Simulation summary

1. the reaction NO* → N* + O* on Al-terminated NiAl(100): harmonic transition-state theory on r2SCAN+rVV10//rev-vdW-DF2 (remark: the same calculation in rev-vdW-DF2 missed its lab check on barriers) log10(kf/s⁻¹) at 200 °C 12.6, log10(kf/s⁻¹) at 300 °C 12.7, log10(kf/s⁻¹) at 400 °C 12.7, log10 of the reverse reaction rate per site in s⁻¹ at unit coverages and 300 °C -12.8
2. bond scission in adsorbed SiI3OCH(CH3)2 yielding SiI2OCH(CH3)2* + I* on the Si/Ti-terminated (131) plane of the C54 polymorph of TiSi2 (Miller indices for a < b < c): harmonic transition-state theory on optB88-vdW//rev-vdW-DF2 (remark: the same calculation in rev-vdW-DF2 missed its lab check on barriers; an adsorbate has partly split; it probably has a faster way to split) log10(kf/s⁻¹) at 200 °C 12.2, log10(kf/s⁻¹) at 300 °C 12.2, log10(kf/s⁻¹) at 400 °C 12.2
3. reaction AlH3(N(CH3)3)* → AlH2(N(CH3)3)* + H* on Al/Ir-terminated IrAl(110) precovered with 2.9 PF3 per nm², surface cell area 1.02 nm²: harmonic transition-state theory on r2SCAN+rVV10//rev-vdW-DF2 (remark: the same calculation in rev-vdW-DF2 missed its lab check on clean surfaces' barriers; a bond is so stretched that an adsorbate may be little more than its pieces; it may split as it lands; may be too fast, as any rise to the separated fragments isn't counted) log10(kf/s⁻¹) at 200 °C 11.4, log10(kf/s⁻¹) at 300 °C 11.7, log10(kf/s⁻¹) at 400 °C 11.9
4. splitting of surface-bound CH3OH into surface-bound CH3O and H on the iridium (111) surface already carrying 1.9 cyclopentadienyl ligands per square nanometer, surface cell area 1.61 nm²: harmonic transition-state theory on optB88-vdW//rev-vdW-DF2 (remark: the same calculation in rev-vdW-DF2 missed its lab check on clean surfaces' barriers; the layer has a lower arrangement that the search missed) log10(kf/s⁻¹) at 200 °C 6.0, log10(kf/s⁻¹) at 300 °C 6.9, log10(kf/s⁻¹) at 400 °C 7.6, log10 of the reverse reaction rate per site in s⁻¹ at unit coverages and 300 °C 7.2
5. reaction Mo((CH3)3CN)2Cl2* → Mo((CH3)3CN)2Cl* + Cl* on Mo(110) precovered with 9.1 NH per nm², surface cell area 1.75 nm²: harmonic transition-state theory on rev-vdW-DF2 (remark: this method missed its lab check on clean surfaces' barriers; the layer rearranges into a higher form than its reference, and a lower one may exist; the layer has a lower arrangement that the search missed; the barrier may be far too high, as the path may not begin at the reactant's lowest pose; no saddle was found on the path; may be too fast, as any rise to the separated fragments isn't counted) log10(kf/s⁻¹) at 200 °C 10.5, log10(kf/s⁻¹) at 300 °C 11.1, log10(kf/s⁻¹) at 400 °C 11.6
6. (CH3)2NNH2* → CH3N(CH2)NH2* + H* on Ru(0001) with 3.1 nm⁻² of preadsorbed N,N'-dimethylacetamidinate, 1.59 nm² cell, Me-amd: N,N'-dimethylacetamidinate: harmonic transition-state theory on r2SCAN+rVV10//rev-vdW-DF2 (remark: the same calculation in rev-vdW-DF2 missed its lab check on clean surfaces' barriers; may be too fast, as any rise to the separated fragments isn't counted) log10(kf/s⁻¹) at 200 °C 8.0, log10(kf/s⁻¹) at 300 °C 8.8, log10(kf/s⁻¹) at 400 °C 9.4
7. the reaction CCHCH2O* → CH2CHC* + O* on Pt(111): harmonic transition-state theory on RPBE//rev-vdW-DF2 log10(kf/s⁻¹) at 200 °C 1.2, log10(kf/s⁻¹) at 300 °C 3.3, log10(kf/s⁻¹) at 400 °C 4.8, log10 of the reverse reaction rate per site in s⁻¹ at unit coverages and 300 °C 3.8
8. surface reaction SiH3N(CH3)2(a) → N(CH3)2(a) + SiH3(a) on Si-terminated CoSi2(111) with Cl preadsorbed at 9.0 atoms nm⁻², surface cell area 1.12 nm²: harmonic transition-state theory on optB88-vdW//rev-vdW-DF2 (remark: the same calculation in rev-vdW-DF2 missed its lab check on clean surfaces' barriers; the surface itself rearranges; the layer rearranges into a higher form than its reference, and a lower one may exist; may include a further rebuilding of the surface; a lower path may have been missed; no saddle, and the path may rise further; may be too fast, as any rise to the separated fragments isn't counted) log10(kf/s⁻¹) at 200 °C -12.8, log10(kf/s⁻¹) at 300 °C -8.2, log10(kf/s⁻¹) at 400 °C -5.1, log10 of the reactive sticking coefficient at 300 °C, neglecting site blocking by the layer -19.8
9. elementary step Si3H8* → SiH3SiH2SiH2* + H* on the Si termination of tetragonal WSi2(112) at 6.4 nm⁻² Br precoverage, surface cell area 1.24 nm²: harmonic transition-state theory on rev-vdW-DF2 (remark: this method missed its lab check on clean surfaces' barriers; the surface itself rearranges; the layer has a lower arrangement that the search missed; the layer rearranges into a higher form than its reference, and a lower one may exist; the saddle is mainly another motion than the bond's breaking) log10(kf/s⁻¹) at 200 °C 0.0, log10(kf/s⁻¹) at 300 °C 2.0, log10(kf/s⁻¹) at 400 °C 3.4
10. the reaction CH3O* → CH3* + O* on Al/Ru-terminated RuAl(110): harmonic transition-state theory on rev-vdW-DF2 (remark: this method missed its lab check on barriers) log10(kf/s⁻¹) at 200 °C 1.6, log10(kf/s⁻¹) at 300 °C 3.5, log10(kf/s⁻¹) at 400 °C 4.8, log10 of the reverse reaction rate per site in s⁻¹ at unit coverages and 300 °C -2.6
11. RuCl2(CO)3(ads) → RuCl(CO)3(ads) + Cl(ads) over I-precovered (4.1 per nm²) Ru/Si-terminated RuSi(110) of the CsCl type, surface cell area 0.97 nm²: harmonic transition-state theory on rev-vdW-DF2 (remark: this method missed its lab check on clean surfaces' barriers; may be too fast, as any rise to the separated fragments isn't counted) log10(kf/s⁻¹) at 200 °C 4.3, log10(kf/s⁻¹) at 300 °C 5.8, log10(kf/s⁻¹) at 400 °C 6.9
12. Al–(Me-amd) bond cleavage in Al(Me-amd)(C2H5)2* on Al-terminated Ni2Al3(10-11), giving Al(C2H5)2* + Me-amd*, Me-amd: N,N'-dimethylacetamidinate: harmonic transition-state theory on r2SCAN+rVV10//rev-vdW-DF2 (remark: the same calculation in rev-vdW-DF2 missed its lab check on barriers) log10(kf/s⁻¹) at 200 °C 3.5, log10(kf/s⁻¹) at 300 °C 5.3, log10(kf/s⁻¹) at 400 °C 6.6, log10 of the reverse reaction rate per site in s⁻¹ at unit coverages and 300 °C 0.4, common logarithm of the reaction probability per molecule striking the surface from the gas at 300 °C 0.0